DFT results

Q: What does DFT-HSE06 give for a V_O+NH defect near the interface of orthorhombic-phase HfO2(100) on amorphous SiO2 (0.7 Å into the orthorhombic HfO2 from interface 1) (remark: one site in one model; the passivant doesn't stay bonded at the defect; includes a wider rearrangement of the stack; its depth differs with its charge; this method missed its lab check)?
A: The (+6/+4) charge transition level above the VBM of orthorhombic HfO2 is 1.68 eV.